According to PBEsol ΔSCF on HSE06 geometries, an O atom (bonded to 2 Si at 1.62 Å with an angle of 130°; 2.8 Å from the defect's centre; 2.4 Å into the amorphous SiO2 from the interface) at an O vacancy (charge 0; 3.8 Å into the amorphous SiO2 from the interface) in a stack of SiO2 film on the Si(111) substrate (remark: atoms' shifts narrowly missed their lab check; one small model of the interface) has an O 1s CLS vs. mean BE inside defect-free a-SiO2 of -0.27 eV, an O 1s core-level shift in the initial-state approximation, relative to the average for atoms inside the amorphous SiO2 in the absence of the defect of 0.17 eV and a final-state contribution to the O 1s core-level shift relative to the mean line inside defect-free amorphous SiO2 of -0.44 eV.